DFT results

Within r²SCAN, orthorhombic HgLi2SiSe2Te2 (space group Fmm2) (+2.4% shear strain between [010] and [100]) is found to have a lowest zone-center optical phonon frequency (negative if imaginary) of 20.86 cm⁻¹.

orthorhombic Hg2Cd5S6Se (space group Imm2) (-2% uniaxial strain along [100]) was studied in GGA-PBEsol, where its lowest zone-center optical phonon frequency (negative if imaginary) equals 19.38 cm⁻¹.

tetragonal PtRu3GeSi3 (space group P4mm) was studied in HSE, where its average volume per atom equals 13.0 A^3/atom.

Within PET-OMat-S (machine-learned potential), Ti2Au (space group I4/mcm) is found to have a lowest zone-center optical phonon frequency (negative if imaginary) of 32.09 cm⁻¹.

monoclinic ordered Ga0.5Al0.5Sb (space group P2/m) was studied in r²SCAN, where its D_calc equals 4.766 g/cm³, its average nearest-neighbour interatomic distance equals 2.602 Å, its a-axis lattice constant equals 7.557 Å, its lattice parameter b equals 4.371 Å, its unit-cell edge length c equals 7.604 Å and its conventional unit-cell parameter β equals 109.3 °.

Within HSE, tetragonal Ga2SbSe4 (space group I4/m) is found to have a lowest zone-center optical phonon frequency (negative if imaginary) of -59.78 cm⁻¹.

trigonal In3NPSb (space group P3m1) was studied in HISS, where its density of states within about 0.2 eV of the Fermi energy equals 0.094 states/eV per atom.

monoclinic BiSbSeTe2 (space group P2/m) (-0.75% uniaxial strain along [010]) was studied in r2SCAN+D3(BJ), where its calculated bandgap equals 0.36 eV.